Calculated properties

compound; symmetry; system; theory; remark; result
wurtzite GaN; P63mc; Mn on Ga's site next to a vacancy of Ga, charge 0, spin 5/2, about Cs symmetry, nucleus: N with 1 Mn at 1.72 Å and 2 Ga at 1.95 Å, 1.72 Å from the atom with the most spin; HSE06; may be spin-contaminated; spin-up minus spin-down p occupation in the atom's PAW sphere -0.257 electrons
cubic Y2O3; Ia-3, No. 206; V_Y–N_O, charge +2, C1 symmetry, local vibrational mode: the 2nd highest of 3, an asymmetric O-N-O stretch; PBEsol at r²SCAN's lattice; its lab check passed, but had no case like this; harmonic vibrational frequency 1225 cm^-1